Calculated properties

According to PBEsol, TaSb<sub>2</sub> (tantalum diantimonide) in No. 129 has a product of resistivity and electron mean free path along the c direction of 27.20 10⁻¹⁶ Ω m².

According to PET-OMat-S (machine-learned potential), IrNiRu<sub>2</sub>Sr<sub>2</sub>As<sub>4</sub> in No. 21 (-2.4% biaxial strain in the (010) plane) has a wavenumber of the lowest-lying optical phonon at the Brillouin zone centre (negative if imaginary) of 16.72 cm⁻¹.